{"formula": "(001)-(2×1) surface of Si, clean away from the reaction site", "case": "reaction SiHCl2* → SiCl2* + H* (decomposition of an adsorbed fragment; the group's H moves to a surface Si atom that is three or more bonds from its site, and its Si atom bonds to a surface Si atom that is two bonds from its site) at the two atoms of one dimer (Si-SiHCl2 and Si-H), 2.36 nm² surface cell", "xc": "RPBE//r2SCAN+rVV10", "remark": "r2SCAN+rVV10 missed its lab check on barriers; a lower path may exist; the reference surface relaxed to a lower form", "E_act [eV]": 1.50}